Calculated properties

At the MACE-MPA-0 (machine-learned potential) level, the (100) surface of PrCu2Sn2 in P4/nmm (4.4 Å film) shows a surface energy of 0.80 J m-2.
At the HSE06 level, the (010) surface of Cd1 Hg2 S2 Se1 in Cmc21, orthorhombic (slab thickness = 3.6 Å) shows a calculated minimum direct band gap of 2.017 eV.
At the PBEsol level, BaSnRhGe2 in Fmm2 shows an electronic density of states near the Fermi level (within about 0.4 eV) of 0.414 states/eV per atom, a VRH shear modulus G of 40.19 GPa, a VRH Young's modulus of 103.9 GPa, an isotropic Poisson ratio (VRH) of 0.292, a polycrystalline longitudinal elastic wave velocity v_l of 4.276 km s⁻¹ and a shear sound speed (polycrystalline) of 2.317 km s⁻¹.
At the PBEsol level, Cd1 Hg3 S1 Se1 Te2 in Pm, monoclinic shows a cell volume per atom of 30.7 Å³ per atom.